Computed values

ordered BaCd0.5Zn0.5OS (space group P3m1); r2SCAN+rVV10; second-order elastic constant C33: 80.83 GPa; second-order elastic constant C44: 28.71 GPa; ν (Hill average): 0.328; longitudinal acoustic velocity (polycrystalline average): 4.295 km/s; speed of sound (shear waves, polycrystal): 2.174 km/s; ΘD (elastic): 257.5 K
C4H9Cl2F3O3PSSb (space group P21/c); vdW-DF-cx (remark: doubtful: it includes the strain energy of another functional's geometry); formation energy per atom: -0.7 eV per atom
BaPd2S4 (space group P21/m), under biaxial strain of -1.6% in the (001) plane; DFT (r2SCAN); orientationally averaged effective hole mass (harmonic average): 1.380 mₑ; strain energy: 3.050 meV/atom; avg. in-plane stress (+ = tension): -1.304 GPa
InSnCu2 (space group P-6m2); DFT (r2SCAN); mass per unit volume: 8.112 g cm⁻³; average distance from each atom to its closest neighbor: 2.599 Å
TaV2Ni6Hg3 (space group Cmmm); hybrid DFT (HSE06); calculated band gap: 0.0 eV
AgLuTe2 (space group R-3m); hybrid DFT (HSE06); average electron effective mass: 0.26 mₑ
ordered ZrS0.5Se1.5 (space group Cm); r2SCAN+rVV10 (remark: doubtful: it includes the strain energy of another functional's geometry); formation energy per atom: -1.3 eV per atom
TiW2O8 (space group P-3m1); r2SCAN+D3(BJ); formation energy per atom: -2.5 eV per atom
Hg7STe6 (space group I-4m2); Stillinger-Weber (force field); volume per atom: 32 Å³/atom
Sc4NiPt3Cu4Sn4 (space group P-43m), under biaxial strain of +1% in the (001) plane; DFT-PBEsol; electronic DOS in a window of about ±0.4 eV centered on the Fermi energy: 0.362 states/eV per atom; avg. in-plane stress (+ = tension): 0.200 GPa
YAl3O6 (space group R-3); DFT (r2SCAN); volume per atom: 10 Å³/atom
1T-TiSe2, pressure: 4 GPa, input structure: P-3c1; r2SCAN+rVV10 (remark: doubtful: it includes the strain energy of another functional's geometry); ΔH relative to R-3m: -77.70 meV/atom
Mn3Co4Ga (space group I4/mmm); DFT (r2SCAN); calculated band gap: 0.0 eV
U3RuRh2Sn3 (space group P-6), +1.5% (0001) biaxial strain, out-of-plane dimension fixed; MACE-MPA-0 (machine-learned potential); strain energy: 7.843 meV/atom; avg. in-plane stress (+ = tension): 3.849 GPa
MgAu2CoC (space group P4/mmm); hybrid DFT (HSE06); largest single-site spin moment (m_max): 1.869 μB; ν (Hill average): 0.366; longitudinal acoustic velocity (polycrystalline average): 3.952 km/s; speed of sound (shear waves, polycrystal): 1.815 km/s; ΘD (elastic): 248.5 K
Ba2GaO3Br (space group P4/nmm), on the lattice of Ba2InO3Br; hybrid DFT (HSE06); calculated band gap: 2.8 eV